crystal	symmetry	theory	volume [Å³/atom]
tetragonal In<sub>3</sub>SbP<sub>2</sub>	#119	WC	28.7